Calculated properties

Within r2SCAN on r2SCAN+rVV10 geometries, the reaction Si-O + H2S → Si-SH + H-O of one molecule with one Si-O bond in OSG (SiCOH) with one methyl group per three Si atoms (modeled as Si30C10O55H30) (mean over 3 typical bonds) (remark: the same calculation in r2SCAN+rVV10 missed its lab check on reaction energies; the glass is a bond-switching model; at some sites the attacked bond doesn't fully break) is found to have an energy change on reaction, starting from the free gas and the gas-free glass (negative when favoured) of 1.64 eV.
Within HSE06 (relaxed in HSE06), O-site Cl in amorphous In-Zn mixed oxide ([In]:[Zn] = 1:5) (at an O site originally bonded to Zn at 1.96 Å, Zn at 1.98 Å, Zn at 2.00 Å, In at 2.23 Å) (remark: a learned potential made the glass; not checked against measurements; one site in one model) is found to have a Fermi level, counted upwards from the conduction band minimum, at which the ion takes two electrons and parts into a neutral O vacancy and a distant ion (charge +1) of 0.78 eV.